Simulation summary

We ran r²SCAN+rVV10 on the reaction O-BCl2* + H2O → O-BCl(OH)* + HCl (co-reactant's ligand exchange; following O-H* + BCl3 → O-BCl2* + HCl; the grafted B is bonded to one O and one OH of the surface) on amorphous InGaZnO4 with a surface OH concentration of 6.9 per nm² (1.16 nm² surface cell) (remark: one patch of a glass that a learned potential made; the saddle covers only part of the step; the saddle may be that of another motion) and found that its ΔE_ZPE of the intrinsic activation barrier (adsorbed state → TS) is -0.03 eV and its ZPE(TS) − ZPE(separated reactants) is 0.09 eV.
We ran r2SCAN meta-GGA on orthorhombic Pca2_1 Hf0.5Zr0.5O2:Y (6.25% of cation sites) with compensating vacancies on 1.56% and additional uncompensated vacancies on 3.12% of the O sites (unstressed, one Hf15Zr15Y2O61 special quasi-random structure, single-domain, long axis labelled 1, positive 3 along the polarization relative to the fluorite parent phase) (remark: not checked against measurements) and found that its piezoelectric modulus d33 is -2.7 pm/V, its piezoelectric modulus d31 is -2.2 pm/V, its piezoelectric modulus d32 is -2.2 pm/V, its piezoelectric modulus d15 is -3.1 pm/V, its piezoelectric modulus d24 is 7.5 pm/V and its thin-film piezoelectric coefficient d33,f along c, substrate-clamped is -4.14 pm/V.